DFT results

B4 magnesium oxide, uniaxial strain ε = +0.8% along [112̄0] by PBEsol -> calculated smallest direct gap 3.322 eV; vs measured: unstrained MgO (rocksalt, Fm-3m): band gap = 7.5 eV (approximate value)
LaHfNO2 (Imma) by PW91 (remark: doubtful) -> mean electron mass 0.68 m_e
K2NiF4-type dicalcium silicate (I4/mmm), biaxially strained by -1% in the (110) plane by r2SCAN -> calculated smallest direct gap 5.678 eV
SbGa2PAs2 (Cm) by PBEsol -> volume 23.8 Å³/atom
Al₄AsP₃ (Amm2), biaxially strained by -2.4% in the (001) plane by LDA -> lowest optical phonon at the zone centre (negative if imaginary) 73.35 cm⁻¹
SrAl2HfO6 (P4/mmm) by PBEsol -> bulk modulus 208 GPa
Cd3Mg4S4Se3 (R3m), +1.2% biaxial strain in the (11-20) plane by LDA -> hole mass (harmonic mean over directions) 0.426 m_e
CdHgTe₄Zn₂ (I4̄), uniaxial strain ε = +1.5% along [110] by PBEsol -> energy relative to the unstrained cell 1.045 meV/atom, uniaxial stress, positive in tension 0.757 GPa
AlGa₂N₄Sc (Pm) by LDA -> volume 11.6 Å³/atom
cubic barium titanate (Pm3̄m), biaxially strained by -1.2% in the (001) plane by HSE06 -> calculated smallest direct gap 3.153 eV; vs measured: unstrained BaTiO3 (Pm-3m): band gap = 3.41 eV (thermal gap from high-temperature equilibrium conductivity (above 600 C), conductivity minimum vs PO2)
MoSSe, free-standing 2D crystal by PBE -> mean in-plane Young's modulus of the sheet 113.3 N/m
Co₃Ge₂SiTi₃ (P6̄) by WC -> density of states within about 0.2 eV of the Fermi level 0.772 states/eV per atom